crystal, symmetry, method, remark, result
ScCo2, P63/mmc, GGA-PBE, -, largest site-resolved magnetic moment 1.14 Bohr magnetons; net magnetization 0.49 T; modulus of the electron spin polarization P(EF) 44 %; magnetic energy difference ΔE = E_other − EFM (lowest-energy other order) 7 meV per magnetic atom
Ti8O11, C2/m, r2SCAN+U, -, largest site-resolved magnetic moment 1.04 Bohr magnetons; net magnetization 0.00 T
Li2Fe2TeSe3, C2, r2SCAN meta-GGA, -, largest site-resolved magnetic moment 3.47 Bohr magnetons; net magnetization 0.00 T; magnetic energy difference ΔE = E_other − EFM (lowest-energy other order) -432 meV per magnetic atom
La2EuO2F4, P-3m1, r2SCAN meta-GGA, the magnetic order is undecided, largest site-resolved magnetic moment 6.77 Bohr magnetons; net magnetization 0.56 T; magnetic energy difference ΔE = E_other − EFM (lowest-energy other order) 0.0 meV per magnetic atom